{"compound": "the gas-phase reaction SiCl3N(C(CH3)(NCH(CH3)2))(CH(CH3)2) → SiCl3N(C(CH3)(NCHCH3))(CH(CH3)2) + CH3", "method": "PBE0-D3(BJ)", "remark": "not checked against measurements", "molar enthalpy of reaction at 298 K [kJ mol⁻¹]": 304.5, "entropy change on reaction at a temperature of 298 K and a pressure of 1 bar [J/(mol K)]": 188}
{"compound": "gas-phase reaction CH3NHCCH → CH3NCCH + H", "method": "PBE0-D3(BJ)", "remark": "not checked against measurements", "molar enthalpy of reaction at 298 K [kJ mol⁻¹]": 329.2, "entropy change on reaction at a temperature of 298 K and a pressure of 1 bar [J/(mol K)]": 116}
{"compound": "PtCl₂(CO) + CH₃OH → PtH(CH₃O)Cl₂(CO) (gas phase, oxidative addition)", "method": "PW6B95-D3(BJ)//ωB97X-D3(BJ)", "remark": "the same calculation in ωB97M-V missed its lab check on transition metals' reaction enthalpies", "enthalpy change from reactants to products at 298 K [kJ mol⁻¹]": 58.5}
{"compound": "gas-phase reaction Mo(OiPr)4 → Mo(OH)(OiPr)3 + propene", "method": "PBE0-D3(BJ)", "remark": "not checked against measurements; a ground state's spin is unsure", "reaction enthalpy change, ΔH_rxn (298 K) [kJ mol⁻¹]": 80.0, "reaction entropy at a temperature of 298 K and a pressure of 1 bar [J/(mol K)]": 184}
{"compound": "gas-phase reaction SiH4 + H2O → SiH3(OH) + H2", "method": "ωB97M(2)//PBE0-D3(BJ)", "reaction enthalpy change, ΔH_rxn (298 K) [kJ mol⁻¹]": -67.7}
{"compound": "the gas-phase reaction MoH2Cp2 + SiF(OSiH3)3 → MoHCp2F + SiH(OSiH3)3", "system": "second reactant: a molecular model of a fluoride; surface modeled: silica", "method": "ωB97M-V//ωB97X-D3(BJ)", "remark": "not checked against measurements", "enthalpy change from reactants to products at 298 K [kJ mol⁻¹]": 141.7, "reaction free energy ΔG at 100 °C and 1 bar [kJ mol⁻¹]": 140.4, "reaction free energy ΔG at 200 °C and 1 bar [kJ mol⁻¹]": 139.9, "reaction free energy ΔG at 300 °C and 1 bar [kJ mol⁻¹]": 139.4, "reaction free energy ΔG at 400 °C and 1 bar [kJ mol⁻¹]": 138.9}
{"compound": "protonolysis reaction MoF₅(g) + HCl(g) → MoClF₄(g) + HF(g)", "method": "PW6B95-D3(BJ)//ωB97X-D3(BJ)", "remark": "the same calculation in ωB97M-V missed its lab check on transition metals' reaction enthalpies", "enthalpy change from reactants to products at 298 K [kJ mol⁻¹]": -6.1}
{"compound": "the gas-phase oxidative addition IrCp + H2 → IrH2Cp", "method": "PW6B95-D3(BJ)//ωB97X-D3(BJ)", "remark": "the same calculation in ωB97M-V missed its lab check on transition metals' reaction enthalpies; strong spin-orbit coupling is left out", "enthalpy change from reactants to products at 298 K [kJ mol⁻¹]": -252.0}
{"compound": "gas-phase reaction NbI4 → NbI3 + I", "method": "PBE0-D3(BJ)", "remark": "not checked against measurements", "molar enthalpy of reaction at 298 K [kJ mol⁻¹]": 273.1, "entropy change on reaction at a temperature of 298 K and a pressure of 1 bar [J/(mol K)]": 149}
{"compound": "gas-phase reaction SiH3(NsBu2) → SiH2 + HNsBu2", "method": "ωB97M(2)//PBE0-D3(BJ)", "remark": "not checked against measurements", "reaction enthalpy change, ΔH_rxn (298 K) [kJ mol⁻¹]": 265.3}
{"compound": "the gas-phase reaction WF6 + SiH3OH → W(OSiH3)F5 + HF", "system": "second reactant: a molecular model of a lone silanol, in its smallest model; surface modeled: silica", "method": "PBE0-D3(BJ)//ωB97X-D3(BJ)", "remark": "not checked against measurements", "enthalpy change from reactants to products at 298 K [kJ mol⁻¹]": -17.6}
{"compound": "homogeneous gas reaction MoO₂F₂ + SiH₃ → MoO₂F + SiH₃F (abstraction route)", "method": "CCSD(T)//ωB97X-D3(BJ)", "remark": "the same calculation in ωB97M-V missed its lab check on transition metals' reaction enthalpies", "enthalpy change from reactants to products at 298 K [kJ mol⁻¹]": -87.1}
{"compound": "the gas-phase silylation Ta(N(CH3)2)5 + SiH4 → Ta(N(CH3)2)4(SiH3) + HN(CH3)2", "method": "r²SCAN-D4//ωB97X-D3(BJ)", "remark": "not checked against measurements", "enthalpy change from reactants to products at 298 K [kJ mol⁻¹]": 65.1}
{"compound": "the gas-phase reaction Pb(OiPr)4 → PbH(OiPr)3 + Me2CO", "method": "PBE0-D3(BJ)", "remark": "not checked against measurements", "reaction enthalpy change, ΔH_rxn (298 K) [kJ mol⁻¹]": 47.8, "reaction entropy at a temperature of 298 K and a pressure of 1 bar [J/(mol K)]": 203}
{"compound": "gas-phase reaction Mo(OiPr)6 + H2O → Mo(OH)(OiPr)5 + iPrOH", "method": "r²SCAN-D4//PBE0-D3(BJ)", "remark": "not checked against measurements", "reaction enthalpy change, ΔH_rxn (298 K) [kJ mol⁻¹]": 16.0}
{"compound": "the gas-phase reaction Zn(OEt)2 + HF → ZnF(OEt) + EtOH", "method": "ωB97M(2)//PBE0-D3(BJ)", "remark": "not checked against measurements", "reaction enthalpy change, ΔH_rxn (298 K) [kJ mol⁻¹]": -30.1}
{"compound": "gas-phase reaction Al(CH3CH(CH3)O)(CH3)2 + B(OH)(OSiH3)2 → Al(OB(OSiH3)2)(CH3)2 + CH3CH(CH3)OH", "system": "second reactant: a molecular model of boron's hydroxyl; surface modeled: silica", "method": "CCSD(T)//ωB97X-D3(BJ)", "remark": "not checked against measurements; the pair has a much lower bound form, so the molecule may stay on the site instead; the new group bends back onto the metal, which a surface may not allow", "enthalpy change from reactants to products at 298 K [kJ mol⁻¹]": -11.2}
{"compound": "gas-phase reaction As(OiPr)3 + H2O → As(OH)(OiPr)2 + iPrOH", "method": "CCSD(T)//PBE0-D3(BJ)", "remark": "not checked against measurements", "reaction enthalpy change, ΔH_rxn (298 K) [kJ mol⁻¹]": 8.8}
{"compound": "the gas-phase reaction Hf(NMe2)3(OMe) → HfH(NMe2)3 + HCHO", "method": "CCSD(T)//PBE0-D3(BJ)", "remark": "not checked against measurements", "reaction enthalpy change, ΔH_rxn (298 K) [kJ mol⁻¹]": 254.5}
{"compound": "gas-phase ligand-exchange reaction SiH₂Cl₂ + Zn(C₂H₅)₂ → SiH₂ClCH₂CH₃ + Zn(C₂H₅)Cl", "method": "r²SCAN-D4//ωB97X-D3(BJ)", "remark": "not checked against measurements", "enthalpy change from reactants to products at 298 K [kJ mol⁻¹]": -82.0}
{"compound": "gas-phase reaction CH3C(CH3)NC(CH3)O → CH3C(CH3)N + CH3CO", "method": "optB88-vdW//PBE0-D3(BJ)", "remark": "not checked against measurements", "molar enthalpy of reaction at 298 K [kJ mol⁻¹]": 310.0}
{"compound": "gas-phase reaction Y(EtCp)3 + H2O → Y(EtCp)2(OH) + EtCpH", "method": "ωB97M-V//PBE0-D3(BJ)", "remark": "not checked against measurements", "reaction enthalpy change, ΔH_rxn (298 K) [kJ mol⁻¹]": 17.2, "Gibbs free energy of reaction at 298 K and 1 bar [kJ mol⁻¹]": 1, "Gibbs free energy of reaction at 500 K and 1 bar [kJ mol⁻¹]": -11, "Gibbs free energy of reaction at 700 K and 1 bar [kJ mol⁻¹]": -22}
{"compound": "gas-phase protolysis MoOCl4 + (CH3)3CNH2 → MoO((CH3)3CNH)Cl3 + HCl", "method": "PW6B95-D3(BJ)//ωB97X-D3(BJ)", "remark": "the same calculation in ωB97M-V missed its lab check on transition metals' reaction enthalpies", "enthalpy change from reactants to products at 298 K [kJ mol⁻¹]": -30.3}
{"compound": "gas-phase reaction CH2CO → CH2 + CO", "method": "r²SCAN+rVV10//PBE0-D3(BJ)", "remark": "not checked against measurements", "molar enthalpy of reaction at 298 K [kJ mol⁻¹]": 346.7}